* bare W(110), Mo(C6H6)2 adsorbed on a full inhibitor layer of aniline (bound by aniline → C6H6N* + ½ H2; 2.0 per nm²), 1.48 nm² cell, gas at 10 Pa: transition-state theory on optB88-vdW//r²SCAN+rVV10 (remark: not checked against measurements; a structure isn't fully relaxed; with estimated vibrations) base-10 logarithm of the equilibrium fractional coverage of the intact adsorbate at 250 °C, without reactions -3.9
* In-Ga-Zn oxide (amorphous, 1:3:2 metal atomic ratio), O atom (bonded to 1 In, 1 Ga and 1 Zn at 1.83 to 2.05 Å), quenched structure 1, no defects: LAK on r²SCAN geometries (remark: such values missed their lab check; a learned potential made the glass) electric quadrupole coupling constant C_Q of the O-17 nucleus 5.01 MHz
* the gas-phase protolysis Al(C2H5)3 + CH3OH → Al(C2H5)2(CH3O) + C2H6: ωB97M-V//ωB97X-D3(BJ) 298 K reaction enthalpy -152.7 kJ mol⁻¹, ΔG of reaction at 100 °C and 1 bar -150.1 kJ mol⁻¹, ΔG of reaction at 200 °C and 1 bar -149.3 kJ mol⁻¹, ΔG of reaction at 300 °C and 1 bar -148.3 kJ mol⁻¹, ΔG of reaction at 400 °C and 1 bar -147.3 kJ mol⁻¹
* BCl3 adsorbed on bare Ge(100), with buckled dimers (p(2×2)), coverage 0.78 per nm², intact: r²SCAN+rVV10 (remark: partly dissociated, with a bond stretched by over 18%; at best metastable, as a reacted form is lower in r2SCAN+rVV10) deformation energy of the surface 0.49 eV, molecular deformation energy on adsorption 2.30 eV, interaction energy of adsorbate and substrate frozen in their adsorbed geometries -3.78 eV, adsorption energy contribution from nonlocal vdW correlation -0.31 eV, adsorption-induced change in zero-point energy -0.02 eV, highest adsorbate harmonic frequency 808 cm-1
* amorphous InGaZnO$_{4}$ with 6.9 OH/nm², band of the O-H stretch of hydrogen-bonded OH bonded to In and Zn (one mode per cell), 1.2 nm² supercell: rev-vdW-DF2 (remark: such values missed their lab check in r2SCAN+rVV10; one small patch, and a learned potential made the glass) harm. freq. 3478 cm-1
* Pt 3-mer on Si(111) with a complete CH$_{3}$ termination of one CH$_{3}$ on every top Si atom, minimum-energy surface-parallel geometry: r²SCAN+rVV10 (remark: may include a change of the surface itself; a lower flat form between the capping groups may have been missed) shortest Pt-Pt internuclear distance in the cluster 2.45 Å, distance to the nearest surface H atom 2.73 Å, cluster charge by Bader (QTAIM) partitioning -0.05 e, m$_{s}$ of the cluster (Hirshfeld, net) 0.3 μB, cluster/support interaction energy with the isolated cluster kept at its adsorbed geometry (positive for attraction) 0.57 eV
* ZrO$_{2}$ (polar orthorhombic, Pca2_1) co-doped with Ga on 3.12% and Sc on 3.12% of cation sites, with charge-compensating vacancies on 1.56% of the O sublattice, unstressed, one Zr$_{30}$GaScO$_{63}$ SQS, uniform polarization inversion, SA-type oxygen displacement across the cation planes, Pbcm structure on the path: DFT-r2SCAN (remark: the same calculation in r2SCAN+rVV10 missed its lab check; real films switch at far lower fields) intrinsic coercive field from the maximum slope of the switching path, forward 13.9 MV/cm, homogeneous-switching coercive field from the path's steepest slope, backward 13.7 MV/cm
* am-Ga$_{2}$O$_{3}$, Ga atom (bonded to 6 O; to 5 O without the defect; 2.40 Å from the defect) at interstitial H (charge -1; as a hydroxyl; nearest metals Ga at 2.4 Å, Ga at 2.4 Å, Ga at 2.8 Å, Ga at 3.2 Å and Ga at 3.4 Å): LAK on r²SCAN geometries (remark: such values missed their lab check; a learned potential made the glass; metals trap two of the electrons, and in HSE06 such forms are almost never as stable as charge +1; includes a lasting rearrangement of the glass) nuclear quadrupole coupling constant C_Q of ⁷¹Ga -14.3 MHz
* isolated slab with 6 metal-atom layers built from bulk P42/nmc Hf$_{0.5}$Zr$_{0.5}$O$_{2}$ in the (001) orientation, Miller indices referred to a 3.6 × 3.6 × 5.2 Å cell, alternating Hf and Zr planes, 1 O each replaced by 2 Cl per surface per 26 Å² cell: one-shot HSE06 on r²SCAN+rVV10 orbitals and geometries (remark: not checked against measurements; the film left that phase as it relaxed, and what it became depends on the search) slab excess energy over the bulk crystal and isolated HCl and H$_{2}$O at 0 K, divided by the combined area of both faces 0.456 J/m², excess energy over the bulk monoclinic (P21/c) polymorph and free HCl and H$_{2}$O molecules at 0 K 247.2 meV per cation, reaction energy relative to the bare film per O replaced by 2 Cl, consuming HCl and releasing H$_{2}$O (negative if favorable) -1.346 eV
* indium (I4/mmm): r²SCAN + Boltzmann transport with electron-phonon scattering (remark: this method missed its lab check on Hall coefficients for a constant mean free path; the functionals disagree on the Hall coefficient's sign) low-field ordinary Hall constant at 295 K for a field applied along the a direction (positive if hole-like) 0.102 ×10⁻¹⁰ m³/C, ordinary weak-field Hall coefficient at 295 K with the field along the c axis (negative for electron-like carriers) 0.410 ×10⁻¹⁰ m³/C, directional mean of the ordinary Hall coefficient for ω$_{cτ}$ ≪ 1 at 295 K (R$_{H}$ < 0 for electrons) 0.204 ×10⁻¹⁰ m³/C, phonon-limited Hall mobility at 295 K from direction-averaged transport coefficients 2.0 cm²/(V s)
* β-Si3N4 (P63/m), P on Si's site next to P on Si's site, charge +1, spin 1/2, about C1 symmetry, nucleus: P with 4 N at 1.58 to 1.67 Å, part of the defect, 3.11 Å from the atom with the most spin: DFT-HSE06 (remark: this charge is never the stable one; the isotropic part lacks core polarization) isotropic ³¹P hyperfine coupling constant 115 MHz, b(³¹P) (A∥ = a + 2b) 16.1 MHz
* the reaction AlHCl* → AlCl* + H* on Al/Ir-terminated IrAl(110): harmonic transition-state theory on optB88-vdW//rev-vdW-DF2 (remark: the same calculation in rev-vdW-DF2 missed its lab check on barriers; a bond is so stretched that an adsorbate may be little more than its pieces) decadic logarithm of the forward rate coefficient in s⁻¹ at 200 °C 12.0, decadic logarithm of the forward rate coefficient in s⁻¹ at 300 °C 12.2, decadic logarithm of the forward rate coefficient in s⁻¹ at 400 °C 12.4
* pair of neutral Y and Pb atoms in vacuum, lowest electronic state located, positive if the negative end points away from Pb: scalar-relativistic r²SCAN dipole moment at R = 0.8 Å -5.24 D, dipole moment at R = 0.9 Å -5.35 D, dipole moment at R = 1 Å -5.83 D, dipole moment at R = 1.1 Å -6.39 D, dipole moment at R = 1.2 Å -6.82 D, dipole moment at R = 1.3 Å -6.99 D
* the transition state of the gas-phase insertion Ta(CH3)3Cl2 + SiH2 → Ta(SiH2CH3)(CH3)2Cl2, singlet path: ωB97X-D3(BJ) imag. freq. (abs. value) 81 cm-1, total Hirshfeld charge of the reactant 1 fragment 0.09 e
* α-alumina (R$\bar{3}$c), O self-interstitial neighboring the O self-interstitial, charge 0, C2 symmetry, local vibrational mode: the 2nd highest of 4 found about its light atoms, shared by the defect's O and O: DFT-r2SCAN (remark: its lab check passed, but had no case like this; the structure may be metastable in r2SCAN) harmonic wavenumber shift Δν̃ of the doubly ¹⁸O-labeled defect relative to the ¹⁶O/¹⁶O defect -35.4 cm-1
* the second transition state in the aqueous cleavage of the Si-O bond of Si(OH)3-OSiH3 (a cluster model of SiO2) by OH⁻, 4 further explicit waters, etchant at 1 mol/L, associative path; at this point: Si-O breaks: ωB97M-V/SMD//B3LYP-D4 Wiberg bond order (WBO) of the silicon–oxygen bond to the leaving group 0.26, IAO atomic charge at the Si centre 1.88 e, IAO partial charge of the leaving oxygen atom -1.03 e
* In-Ga-Zn oxide (amorphous, 2:1:1 metal atomic ratio), In atom (bonded to 5 O; 3.33 Å from the defect) at interstitial H (charge -1; as H on metal; nearest metals In at 1.9 Å, In at 2.0 Å, Ga at 3.2 Å, Ga at 3.3 Å and In at 3.3 Å): HSE06 on r²SCAN geometries (remark: such values missed their lab check, which had only other elements; a learned potential made the glass; usually not the lowest form at this charge) C_Q (e²qQ/h) of ¹¹⁵In -76 MHz
* amorphous HfO$_{2}$ with 6.7 OH groups/nm², C atom (bonded to H and 2 C; one of 4 alike) of intact adsorbed benzotriazole, coverage 0.84 × 10¹⁴ cm⁻²: r²SCAN+rVV10 (remark: one small patch, and a learned potential made the glass) bonded C–H distance 1.08 Å, minimum bond distance r$_{min}$(C–C) 1.38 Å, C-C bond length (max) 1.40 Å, height above the topmost non-hydrogen atom of the adsorbate-free surface -0.8 Å
* Cu(CF3C(O)CC(CF3)O)(vtms) adsorbed on Al-terminated θ-CuAl2(001), vtms: vinyltrimethylsilane, SiC5H12: RPBE//rev-vdW-DF2 (remark: the same calculation in rev-vdW-DF2 missed its lab check) formation energy (against Cu(s), CH4(g), SiH4(g), H2O(g), HF(g) and H2(g)) 14.54 eV
* clean (0001) surface of ruthenium, intact adsorbed TiBr4, coverage 0.99 × 10¹⁴ cm⁻²: r²SCAN on r²SCAN+rVV10 geometries (remark: partly dissociated, with a bond stretched by over 18%) work function Φ of the adsorbate/substrate system 4.48 eV
* reaction 8 AlH3(N(CH3)3)(g) + TaI5(g) → Al3Ta(s) + 5 AlH2I(g) + 8 N(CH3)3(g) + 7 H2(g): RPBE//rev-vdW-DF2 (remark: this method missed its lab check, putting depositions too far uphill) E$_{elec}$(products) − E$_{elec}$(reactants) -0.32 eV, ΔG at 200 °C with each gas at 1 bar -8.07 eV, ΔG at 300 °C with each gas at 1 bar -9.53 eV, ΔG at 400 °C with each gas at 1 bar -10.99 eV
* gaseous SiHClI2, name: chlorodiiodosilane: r²SCAN-D4//ωB97X-D3(BJ) (remark: not checked against measurements) adiabatic ionisation energy to the rearranged cation 9.21 eV, electron affinity E(optimized neutral) − E(optimized anion) 1.49 eV, anion vertical detachment energy 2.66 eV
* uncharged 180° domain wall in an NbOI2-type monolayer of NbOI2, at +2% strain along the metal-oxygen chain axis with the other axis held, started between two pairs of chains, two walls per 4 cells: r²SCAN+rVV10 (remark: not checked against measurements; the wall may be at a saddle, and functionals differ widely) DW energy E$_{DW}$ (negative if the striped state is preferred) 0.39 meV/Å, wall width (from the steepest gradient between rows) 4.4 Å, maximum polar displacement between domain walls normalized to the single-domain value 1
* hydrogen adatom on CH-precovered iridium (111) (3.9 × 10¹⁴ CH per cm²), 1.03 nm² surface supercell: rev-vdW-DF2 shortest adsorbate-to-substrate H–Ir bond distance 1.60 Å